Computed values

r²SCAN gives the (10-10) hcp yttrium surface (No. 194) (top layer Y, then Y) an outer atoms move out from slab middle (Y) of -0.09 Å.
r²SCAN gives the (11-20) surface of KZnBe3F9 (P-6c2) (ending in F over half a plane of Be2F4, F, Be and 4 F) an outer atoms move out from slab middle (F) of 0.75 Å.
r²SCAN predicts that the (100) IrCuZn2 surface (No. 123) (top layer half a layer of CuZn, then IrZn) has an outer atoms move out from slab middle (Cu) of -0.23 Å and an outer atoms move out from slab middle (Zn) of -0.10 Å.
r²SCAN gives the (10-14) lithium hydrogen difluoride surface (No. 166) (top layer F, then LiH) an outer atoms move out from slab middle (F) of -0.13 Å.
r²SCAN predicts that the (001) RuIr3O8 surface (No. 71) (top layer 2 O, then RuIr3O4) has an outer atoms move out from slab middle (O) of 0.00 Å.
r²SCAN predicts that the (001) NaAuIn2 surface (No. 63) (top layer half a layer of NaAu, then In) has an outer atoms move out from slab middle (Na) of 0.00 Å and an outer atoms move out from slab middle (Au) of -0.61 Å.
r2SCAN+U gives the (110) LuMoO4 surface (No. 15) (top layer LuO, then O) an outer atoms move out from slab middle (O) of 0.29 Å and an outer atoms move out from slab middle (Lu) of -0.35 Å.
r²SCAN gives the (001) surface of LaOs4B4 (P42/n) (ending in Os2B2 over La) an outer atoms move out from slab middle (B) of -0.18 Å and an outer atoms move out from slab middle (Os) of -0.19 Å.
r²SCAN predicts that the (210) rock-salt sodium hydride surface (top layer half a layer of NaH, then NaH) has an outer atoms move out from slab middle (H) of 0.02 Å and an outer atoms move out from slab middle (Na) of -0.04 Å.
r²SCAN gives the (010) Sc5SiO5 surface (No. 12) (top layer Sc5SiO5, then Sc5SiO5) an outer atoms move out from slab middle (O) of -0.25 Å and an outer atoms move out from slab middle (Si) of 0.52 Å.
r2SCAN+rVV10 gives the (100) C9H11ClCuN6 surface (No. 31) (top layer H, then H, CN, 2 C, 2 H, N and CuC3N2H3Cl) an outer atoms move out from slab middle (H) of 0.03 Å.
r²SCAN predicts that the (101) surface of HoNi2Ge2 (I4/mmm) (ending in half a plane of Ho over Ni) has an outer atoms move out from slab middle (Ho) of -0.40 Å.
r²SCAN gives the (001) anti-ThCr2Si2-type La2BiO2 surface (top layer half a layer of Bi, then La) an outer atoms move out from slab middle (Bi) of -0.23 Å.
r²SCAN gives the (10-1) Ca2LuRuO6 surface (No. 14) (top layer O, then O, O and Ca) an outer atoms move out from slab middle (O) of -0.27 Å.
r²SCAN predicts that the (110) surface of Zr4NbC5 (I4/mmm) (ending in Zr4NbC5 over Zr4NbC5) has an outer atoms move out from slab middle (Nb) of -0.28 Å and an outer atoms move out from slab middle (Zr) of -0.06 Å.
r²SCAN predicts that the (110) Zr4CN surface (No. 109) (top layer 2 Zr, then CN) has an outer atoms move out from slab middle (Zr) of -0.27 Å.